Computed values

monoclinic C₄H₂N₂O₂STl₂ (#14) by r²SCAN+rVV10 → electron effective mass in a direction tilted 6 degrees from the perpendicular to the ab plane 0.66 m_0, electron effective mass along b 1.0 m_0, effective mass of electrons at an angle of 6° to the crystallographic a axis 1.4 m_0
monoclinic PdPt₃B₂ (#6) by r²SCAN → (ρλ)_max (worst transport axis) 20.1 ×10⁻¹⁶ Ω m²
tetragonal Ca₂Pt₄AlSn₃ (#115) by r²SCAN → average Ca Bader charge 1.46 e, average Pt Bader charge -1.56 e, average Al Bader charge 1.75 e, average Sn Bader charge 0.53 e
monoclinic AgIn₆Sn₂ (#12) by r²SCAN → average Ag Bader charge -0.42 e, average In Bader charge 0.13 e, average Sn Bader charge -0.18 e
tetragonal La₂Rh₃PtGe₄ (#115) by r²SCAN → CIE L* 72, CIELAB red-green coordinate a* 5, b* coordinate in CIELAB colour space 0.00, C* (CIELAB color) 5
orthorhombic LaNi₄Cu (#65) by r²SCAN → average volume per atom 14 Å3/atom
Ba5Mo2O10 (Cc) by r²SCAN+U → average volume of barium atoms by Bader partitioning 23.9 Å3, average volume of molybdenum atoms by Bader partitioning 9.3 Å3, average volume of oxygen atoms by Bader partitioning 14.7 Å3
orthorhombic TaNb₂Rh₅ (#55) by r²SCAN → Drude plasma energy ħΩ_p 3.33 eV, r.m.s. Fermi speed 2.86 ×10⁵ m/s, electrical resistivity times electron MFP 13.9 ×10⁻¹⁶ Ω m², lowest free-carrier plasma energy 2.86 eV, maximum Drude plasma frequency 3.83 eV, ρλ product along the best axis 10.7 ×10⁻¹⁶ Ω m²
monoclinic Ca₄Pd₂Ag₅ (#10) by r²SCAN → (ρλ)_max (worst transport axis) 22.3 ×10⁻¹⁶ Ω m²
La3Nb2N5Se2 (I4/mmm) by r²SCAN → ΔE_hull 0.0 meV atom⁻¹, cohesive energy of the solid 6.19 eV atom⁻¹, ρ_calc 6.76 g cm⁻³
monoclinic Cs₂CuI₃ (#15) by r²SCAN+rVV10 → ΔE_hull 26 meV atom⁻¹, cohesive energy of the solid 2.92 eV atom⁻¹, ρ_calc 4.56 g cm⁻³, E_form (SOC) -1.230 eV atom⁻¹
NpAl3 (Pm-3m) by r²SCAN → aluminum electric field gradient (V_zz) 2.56 ×10²¹ V/m², electric field gradient asymmetry η at the aluminum nucleus 0.00, magnitude of C_Q(Al) 9.07 MHz, position of the highest-frequency peak in the aluminum NQR spectrum 2.72 MHz
orthorhombic SrAg₁₀Ga₂ (#69) by r²SCAN → computed band-gap energy 0.0 eV
rhombohedral Rb₄Ce₃YS₈ (#166) by r²SCAN+rVV10 → average volume per atom 29 Å3/atom
rhombohedral Ca₃RhO₆ (#148) by r²SCAN → stiffness matrix element C15 6.0 GPa
monoclinic BaCaFeF₇ (#14) by r²SCAN+U → net magnetic moment μ 0.0 μB/atom